Calculated properties

Crystal & System & Functional & Remark & E_B(Al 2p3/2) − E_B(substrate Al 2p3/2) [eV] & Initial-state term of ΔE_B(Al 2p3/2) relative to the substrate line [eV] & Relaxation contribution to the Al 2p3/2 chemical shift with respect to the substrate peak [eV] \\
\hline
amorphous Al₂O₃ with 7.2 OH groups/nm² & Al atom (bonded to 2 C and Cl, and to O of the surface) of intact adsorbed AlMe2Cl, adsorbed at an areal density of 0.90/nm² & r²SCAN ΔSCF on r²SCAN+rVV10 geometries & its lab check passed, but had no case like this; one small patch, and a learned potential made the glass; the surface is metastable, as it has a lower form; a bond of the surface opens & -0.73 & -0.86 & 0.13 \\